DFT results

When a bilayer of PtSSe (S-Pt-Se from the bottom) on PtSSe (Se-Pt-S from the bottom) with its upper layer shifted 5/6 of the cell's long diagonal from AcB BaC stacking (sites lettered from the bottom, anions in capitals, AcB CbA is at 1/3) is calculated with r²SCAN+rVV10 (remark: not checked against measurements), the relative energy with respect to AcB CbA stacking is 52.87 meV per unit cell and the distance from the top atomic plane of the lower layer to the bottom atomic plane of the upper layer is 3.325 angstrom.